Simulation summary

LaY3Co (space group C2/m) / r²SCAN / calculated band gap 0.00 eV